Calculated properties

compound & space group & theory & remark & heat of formation [eV atom⁻¹] \\
\hline
TaNb$_2$S$_6$H$_3$ & #8 & HSE06+D3(BJ) & - & -1.1 \\
TiNbNi & #46 & DFT-HSE06 & doubtful: it includes the strain energy of another functional's geometry & -0.2 \\
AgAl$_2$Te$_3$I & #8 & DFT-HSE06 & doubtful: it includes the strain energy of another functional's geometry & -0.6 \\
CaAg4P2 & Cmmm & MS-B86bl & doubtful: it includes the strain energy of another functional's geometry & -0.3 \\
Ag₃Bi₂Ce & P3̄m1 & DFT-HSE06 & - & -0.5 \\
Fe2Mn5CoAl4 & I4mm & MACE-MPA-0 (machine-learned potential) & - & -0.2 \\
In3BP4 & Pmm2 & DFT-r2SCAN & - & -0.2 \\
MgSn$_2$Bi$_2$ & #36 & DFT-PBEsol & - & -0.1 \\
AgCuIn$_2$Bi$_2$ & #22 & DFT-PBEsol & - & 0.1 \\
Mg$_3$ZrTi$_2$Pd$_6$ & #71 & rev-vdW-DF2 & doubtful: it includes the strain energy of another functional's geometry & -0.6 \\
Mo$_3$Ni$_2$ & #12 & optB86b-vdW & doubtful: it includes the strain energy of another functional's geometry & 0.0 \\
YCuSn & #129 & PET-OMat-S (machine-learned potential) & - & -0.6 \\
LiRuF$_6$ & #149 & RPA@r2SCAN & - & -2.0 \\
YPt$_2$Al & #194 & vdW-DF & doubtful: it includes the strain energy of another functional's geometry & -1.2 \\
Ca2PtAu & P4/mmm & PET-OMat-S (machine-learned potential) & - & -0.8 \\
Sc$_4$O$_4$IBr$_3$ & #8 & rVV10 & - & -2.9 \\